PBEsol predicts that CoIr3Ni2Y6Zn3 [Imm2, No. 44] has a volume of 18.6 Å^3/atom.
MACE-MPA-0 (machine-learned potential) gives In8Al2AsPSb8 [C222] a volume of 33.0 Å^3/atom.
PBEsol gives Cd2Mg3S6Zn [P3m1, No. 156] a volume of 22.7 Å^3/atom.
PET-OMAD-S (machine-learned potential) gives Al2B2P3Sb [P3m1, No. 156] a volume of 16.6 Å^3/atom.